## atomic C adsorbed on Ru(0001) precovered with 5.9 I per nm², 1.02 nm² cell
rev-vdW-DF2 results
total net Bader charge summed over the adsorbate atoms: -0.59 e
Δφ on adsorption: 0.16 eV
highest adsorbate normal-mode frequency (harmonic approximation): 625 cm^-1

## fluorinated silica glass (SiOF) at 7 at.% F (simulated as Si₃₆F₈O₆₈), one N2 molecule, min.-energy site, 1 cell, d(center–nearest atom) = 2.98 Å in pristine glass, min. contact d(N···F) = 3.07 Å
rev-vdW-DF2 on r²SCAN+rVV10 geometries results
remark: not checked against measurements; the glass is a bond-switching model
solution energy (relative to the free gas, negative if bound): -0.21 eV

## strained Si(001)-2x1:Cl (+3.0% in-plane, negative for compression), reaction SiH4(g) + Cl* → H* + SiH3Cl(g) (exchange with a surface group; the two bonds swap partners) at a surface Si atom, periodic surface cell, 2.51 nm²
ωB97M-V//r²SCAN+rVV10 with a CCSD(T) cluster correction results
remark: not checked against measurements
adsorption energy before reaction, E(adsorbed) − E(separated): -0.15 eV
reaction energy with both reactants and products at infinite separation: -0.02 eV
reaction energy excluding product desorption (separated reactants to adsorbed products): -0.24 eV
product desorption energy: 0.22 eV

## solid SnF₄ (I4/mmm), etch reaction SnF4(s) + 2 PMe3(g) → SnF4(PMe3)2(g)
HSE06-D3(BJ)//r²SCAN+rVV10 results
remark: only r2SCAN+rVV10 has a lab check's verdict
overall reaction energy per atom removed: -0.85 eV

## β-Si3N4(0001) with 6.0 OH and 6.0 NH per nm², reaction OH* + EtOH → OEt* + H2O (EtOH = ethanol), 1.50 nm² cell
HSE06-D3(BJ)//r²SCAN+rVV10 results
remark: not checked against measurements; the slab has a lower form
ΔE, separated reactants → adsorbed products: -0.57 eV
reaction energy to the fully separated products, referenced to the separated reactants: -0.11 eV
by-product desorption energy: 0.46 eV

## the aqueous cleavage of the Si-Si bond of Si(SiH3)2(OH)-SiH3 (a cluster model of silicon) by F⁻, 6 further explicit waters, etchant at 1 mol/L, associative path
r²SCAN-D4/SMD//B3LYP-D4 results
remark: this method missed its lab check
Gibbs free energy of association of the separated reactants into the reactant complex at 25 °C: 7.9 kJ mol⁻¹
Gibbs free energy change at 25 °C from the separated reactants to transition state 1 (Si-F bond-forming step): 45.3 kJ mol⁻¹
ΔG(INT1, adduct) at 25 °C relative to separated reactants: 28.0 kJ mol⁻¹
Gibbs free energy of the second intermediate (bond cleaved, new group on the central atom) relative to the separated reactants at 25 °C: 52.1 kJ mol⁻¹
Gibbs free energy of the product complex relative to the separated reactants at 25 °C: -63.3 kJ mol⁻¹

## amorphous SiO₂ surface with OH at an areal density of 4.1 nm⁻², surface O atom (bonded to 2 Si, and to Al of the adsorbate; 0.7 Å below the adsorbate-free surface's top heavy atom) beside reacted AlMe3 (split into C2H6Al (on O) and CH3 (on Si)), 0.69 nm⁻² coverage
HSE06 ΔSCF on r²SCAN+rVV10 geometries results
remark: its lab check passed, but had no case like this; one small patch, and a learned potential made the glass; the surface is metastable, as it has a lower form; other products may be lower
BE(O 1s) relative to E_vac of the surface prior to adsorption (single-line experimental calibration): 539.25 eV
E_B(O 1s) − E_B(substrate O 1s): 1.08 eV

## InGaZnO₄ in the amorphous phase, O atom (bonded to 2 Ga and 1 Zn; 2.69 Å from the defect) at interstitial H (charge -1; as H on metal; nearest metals Ga at 1.6 Å, Zn at 2.0 Å, Ga at 2.8 Å, In at 3.0 Å and Ga at 3.3 Å)
HSE06 on r²SCAN geometries results
remark: such values missed their lab check; a learned potential made the glass; usually not the lowest form at this charge; includes a lasting rearrangement of the glass
¹⁷O quadrupole coupling C_Q (eQV_zz/h): 5.48 MHz

## Σ65 (11 3 0)[001] symmetric tilt grain boundary in bcc W
r2SCAN results
remark: this method missed its lab check
GBE: 2.742 J/m2
V_exc per unit area: 0.30 Å

## the gas-phase dissociative electron attachment e⁻ + SiF3(OtBu) → SiF3 + OtBu⁻
PBE0-D3(BJ)//ωB97X-D3(BJ) results
remark: not checked against measurements
thermochemical threshold E_th(0 K): 3.57 eV

## bare (110)-oriented molybdenum surface, Si atom (bonded to 3 Cl and Si; one of 2 alike) of intact adsorbed Si2Cl6, 0.89 nm⁻² coverage
RPBE ΔSCF on r²SCAN+rVV10 geometries results
remark: its lab check passed, but had no case like this; at best metastable, as a reacted form is lower
Si 2p3/2 core-level binding energy relative to E_F (calibrated against one experimental peak): 102.35 eV

## InAs (F-43m) at 6.25% Y occupancy of the In site (1.1×10²¹ Y atoms per cm³), regular array of uncharged dopant atoms, r2SCAN+rVV10-optimized cell of the undoped host, spin-orbit effects omitted
TASK on r²SCAN geometries results
remark: not checked against measurements
centre of the Y d level in the conduction band measured from the top of the valence band: 3.03 eV
E_bottom(Y d level in CB) − E_V: 2.56 eV
E_top − E_VBM for the Y d level in the conduction band: 4.03 eV
fractional occupancy f of the Y d resonance in the conduction band: 0.0 %
Y contribution to the Y d-derived level in the conduction band: 34 %

## V_O near the Al₂O₃/Al₀.₂₅Ga₀.₇₅N(0001) interface, interface 2 between Al₀.₂₅Ga₀.₇₅N (N face, (000-1)) and amorphous Al₂O₃, 1.1 Å into the Al₂O₃, 3 Al nearest neighbours, E_F at VBM (Al₀.₂₅Ga₀.₇₅N), with respect to O₂ molecules
HSE06 results
remark: one site in one model; the defect moves or rebonds away from this site; not checked against measurements
E_f (q = +1): 4.34 eV
E_f (q = 0): 5.86 eV
E_f (q = -1): 9.85 eV

## reaction AlH(Cp)* → Al(Cp)* + H* on Al/Ir-terminated IrAl(110)
optB88-vdW//rev-vdW-DF2 results
remark: this method puts whole depositions too far uphill
ΔE_r (each adsorbed species calculated separately): -0.54 eV

## bare RuAl (110) substrate, surface Al atom (bonded to 6 Ru and 3 Al, and to 2 C and Cr of the adsorbate; 0.1 Å below the adsorbate-free surface's top heavy atom; one of 2 alike) beside intact adsorbed Cr(CO)6, 1.00 nm⁻² coverage
r²SCAN ΔSCF on r²SCAN+rVV10 geometries results
remark: its lab check passed, but had no case like this; at best metastable, as a reacted form is lower
E_B(Al 2p3/2) − E_B(substrate Al 2p3/2): 0.72 eV
initial-state contribution to the Al 2p3/2 core-level shift relative to the substrate peak: 0.70 eV
final-state contribution to the Al 2p3/2 core-level shift relative to the substrate peak: 0.02 eV

## a free-standing (001) film of 6 cation layers cut from polar orthorhombic (Pca21) ZrO2, polar axis c, with 3 H2O taken up on each face and 1 × (H⁺ taken off on the positive face and H⁺ added on the negative face) per 27 Å² cell
LDA on r²SCAN+rVV10 geometries results
remark: not checked against measurements; some molecules are loosely bound and turn easily; sensitive to the arrangement of H
vacuum level on the side the polarization points toward minus that on the opposite side: 0.89 eV

## dissociation of SiHN(C(CH₃)(NCH₃))(CH₃)* into Me-amd* and SiH* on Ni(111), Me-amd: N,N'-dimethylacetamidinate
rev-vdW-DF2 results
remark: not checked against measurements
ΔE_r (each adsorbed species calculated separately): -0.04 eV

## In-Ga-Zn oxide (amorphous, 5:1:3 metal atomic ratio), H atom (neighbours In at 1.86 Å (which has 4 O), In at 2.08 Å (5 O); nearest O at 2.81 and 2.92 Å) at an O vacancy holding two H (charge 0; as two H on metals; the missing O was bonded to 3 In and 1 Zn; nearest metals In at 1.9 Å, In at 2.5 Å, In at 2.5 Å, Zn at 2.6 Å and In at 3.6 Å)
r2SCAN results
remark: such values missed their lab check, which had only other elements; a learned potential made the glass
²H QCC (C_Q): 0.057 MHz
asymmetry parameter of the nuclear quadrupole interaction: 0.09

## gas-phase reaction [Ti(SMe)4]2 → 2 Ti(SMe)4
ωB97M-V//PBE0-D3(BJ) results
remark: not checked against measurements
298 K dissociation enthalpy: 128.7 kJ mol⁻¹
Gibbs free energy of reaction at 298 K and 1 bar: 47 kJ mol⁻¹
Gibbs free energy of reaction at 500 K and 1 bar: -1 kJ mol⁻¹
Gibbs free energy of reaction at 700 K and 1 bar: -46 kJ mol⁻¹

## fluorinated bixbyite In₂O₃(111), F areal density 3.4 × 10¹⁴ cm⁻², reaction In* + 3 F* + 2 C2H6(g) → In vacancy + InF(C2H5)2(g) + 2 HF(g) at a top In atom (originally bonded to 3 O and 3 F), 1.78 nm^2 surface supercell
r²SCAN+rVV10 results
remark: this method missed its lab check on which materials etch
overall reaction energy per atom removed: 8.09 eV

## bare noncrystalline HfO₂, MoO2Cl2 adsorbed, 10 Pa gas pressure, 1.19 nm² cell
transition-state theory on ωB97M-V//r²SCAN+rVV10 results
remark: not checked against measurements; one patch of a glass that a learned potential made
log10 of the equilibrium site occupancy (fraction of sites) by the intact molecule at 250 °C, neglecting reactions: 0.0

## gaseous InH2(NHtBu), name: (tert-butylamido)dihydridoindium
ωB97M-V//ωB97X-D3(BJ) results
In 5p weight in the excess-electron MO of the relaxed anion: 56 %
In 5s weight in the excess-electron MO of the relaxed anion: 17 %
N 2p weight in the excess-electron MO of the relaxed anion: 10 %
H 1s weight in the excess-electron MO of the relaxed anion: 10 %
portion of the geometry-optimised anion's extra-electron orbital falling outside the shells occupied in the free atoms: 6 %
excess-electron orbital RMS radius (optimised anion): 2.2 Å

## (0001)-oriented wurtzite-type GaN between Ti-terminated TiB₂(0001) electrodes at zero bias, thickness = 8 cation planes, misfit strain applied to the AlB₂-type TiB₂ electrodes, abrupt interfaces and a single domain assumed
r²SCAN+rVV10 results
remark: not checked against measurements
electrode ε_2 (lower principal value, matched to film, tensile +): 5.2 %
algebraically larger principal strain of the electrode made commensurate with the film (compression negative): 5.2 %

## copper (Fm-3m), interstitial B paired with Si substituting for Cu, 108-site cell, d_pair = 3.31 Å, 3 host neighbors in common, CN(B–Cu) = 6
RPBE on rescaled r²SCAN geometries results
remark: not checked against measurements; the lone B has another site of nearly the same energy
binding energy (positive for attraction): -0.067 eV

## amorphous Ga-Zn-O with Ga:Zn = 1:2, Ga atom (bonded to 4 O; 2.47 Å from the defect) at interstitial H (charge -1; as a hydroxyl; nearest metals Zn at 2.4 Å, Ga at 2.5 Å, Zn at 2.5 Å, Zn at 2.5 Å and Ga at 3.0 Å)
r2SCAN results
remark: such values missed their lab check; a learned potential made the glass; metals trap two of the electrons, and in HSE06 such forms are almost never as stable as charge +1; the sign means little, as η is near 1
⁷¹Ga NMR quadrupolar coupling parameter C_Q: -19.3 MHz
asymmetry parameter of the nuclear quadrupole interaction: 0.93

## CdI2-type hafnium(IV) sulfide, tungsten at an interstitial site
HSE06 results
remark: a lower state may be missing; not converged with the cell's size; spin-orbit coupling matters here, and is left out; a less sure level; less sure for a partly filled d or f shell; a charge may not be stable; this method missed its lab check
transition level (4+/3+) above E_v: 0.12 eV
transition level (4+/3+) below E_c: 1.71 eV

## gas-phase dissociative electron attachment e⁻ + GaCl3(PMe3) → GaCl2(PMe3)⁻ + Cl
B2GP-PLYP-D3(BJ)//ωB97X-D3(BJ) results
remark: not checked against measurements
thermochemical threshold E_th(0 K): 2.41 eV

## HBr on the hydroxylated (0001) surface of hexagonal La₂O₃ carrying 10.0 OH groups per nm², molecular adsorbate, areal density 0.83 nm⁻²
ωB97M-V//r²SCAN+rVV10 results
remark: not checked against measurements; one of several forms of this termination; the surface is metastable, as it has a lower form; at best metastable, as a reacted form is lower in r2SCAN+rVV10
E_ads (negative for stable adsorption): -0.33 eV

## AlBr₃* ⟶ AlBr₂* + Br* at the Al-terminated (110) facet of γ-phase TiAl
RPBE//rev-vdW-DF2 results
remark: this method puts whole depositions too far uphill
ΔE_r (each adsorbed species calculated separately): -0.03 eV

## YAG (yttrium aluminium garnet), boron dopant on an oxygen site
r2SCAN results
remark: this charge state isn't settled
nearest-neighbour distance d_NN of B (neighbour: O), charge +5: 1.45 Å
Δr(B) from the lattice site, q = +5: 2.41 Å
nearest-neighbour distance d_NN of B (neighbour: O), charge +3: 1.47 Å
Δr(B) from the lattice site, q = +3: 1.60 Å
nearest-neighbour distance d_NN of B (neighbour: O), charge +2: 1.52 Å
Δr(B) from the lattice site, q = +2: 1.27 Å

## electron-impact cracking of Ni(CO)₄ gas to Ni(CO)₃⁺ + CO + 2e⁻
PBE0-D3(BJ)//ωB97X-D3(BJ) results
remark: not checked against measurements; the double hybrid and the other functionals disagree
thermochemical threshold E_th(0 K): 8.99 eV

## tetragonal (P4mm) PbZr₀.₅Ti₀.₅O₃(001) sandwiched between short-circuited Pt(001) electrodes, 17 cation planes thick, ending in PbO, ordered alloy, fcc Pt strained to fit the film, abrupt single-domain model, planes counted from the interface that the polarization points away from
r²SCAN+rVV10 results
remark: not checked against measurements
Fermi-level density of states of cation layer 1: 0.15 per eV per cation
Fermi-level density of states of cation layer 2: 0.024 per eV per cation
Fermi-level density of states of cation layer 3: 0.0062 per eV per cation
Fermi-level density of states of cation layer 4: 0.00092 per eV per cation
Fermi-level density of states of cation layer 5: 0.00024 per eV per cation
Fermi-level density of states of cation layer 6: 3.4e-05 per eV per cation